Calculated properties

At the SevenNet-0 (machine-learned potential) level, CaIrAl5Ga [P4mm] shows a transverse speed of sound in a polycrystal of 2.098 km/s and an elastic Debye temperature of 262.9 K. At the MACE-MPA-0 (machine-learned potential) level, CaBiSbO6 [#149] shows a transverse speed of sound in a polycrystal of 2.722 km/s and an elastic Debye temperature of 370.1 K. At the PET-MAD-S 1.6 (machine-learned potential) level, Ba2CPNBr2 [#8] (remark: doubtful: it relaxed to a cell whose proportions differ from the given one's by over 8%) shows a transverse speed of sound in a polycrystal of 1.249 km/s and an elastic Debye temperature of 133.9 K. At the r2SCAN level, ZrNbIr10 [#12] shows a transverse speed of sound in a polycrystal of 3.143 km/s and an elastic Debye temperature of 422.4 K. According to SevenNet-0 (machine-learned potential), BaCuAgO2 [#15] has a transverse speed of sound in a polycrystal of 1.903 km/s and an elastic Debye temperature of 241.0 K. According to PBEsol, CsKLi2Cd2O4 [Cm] has a transverse speed of sound in a polycrystal of 1.811 km/s and an elastic Debye temperature of 239.8 K. At the r2SCAN level, FeMnCo2Ni8 [#162] shows a transverse speed of sound in a polycrystal of 2.961 km/s and an elastic Debye temperature of 445.9 K. According to PET-OMat-S (machine-learned potential), Ni8PdAuSn2 [#2] has a transverse speed of sound in a polycrystal of 2.222 km/s and an elastic Debye temperature of 314.9 K. At the PET-OMat-S (machine-learned potential) level, FeRu5Sn6 [#12] shows a transverse speed of sound in a polycrystal of 2.669 km/s and an elastic Debye temperature of 327.6 K. At the MACE-MPA-0 (machine-learned potential) level, AgAuCu4Ga2Te8 [Imm2] shows a transverse speed of sound in a polycrystal of 1.533 km/s and an elastic Debye temperature of 167.8 K. At the MACE-MPA-0 (machine-learned potential) level, MgZn2HgSSe3 [#6] shows a transverse speed of sound in a polycrystal of 1.911 km/s and an elastic Debye temperature of 217.4 K. According to r2SCAN, AgAlTeSe [I212121] has a transverse speed of sound in a polycrystal of 1.823 km/s and an elastic Debye temperature of 202.3 K. At the PBEsol level, In4GaP5 [#82] shows a transverse speed of sound in a polycrystal of 2.752 km/s and an elastic Debye temperature of 315.6 K. At the PBEsol level, Sc6CuAuAl4 [#139] shows a transverse speed of sound in a polycrystal of 2.950 km/s and an elastic Debye temperature of 370.7 K. According to r2SCAN, Sc4Ta2B3C [P1] has a transverse speed of sound in a polycrystal of 3.383 km/s and an elastic Debye temperature of 444.5 K. According to r2SCAN, Pd5Ag2Au [#65] has a transverse speed of sound in a polycrystal of 1.833 km/s and an elastic Debye temperature of 245.7 K.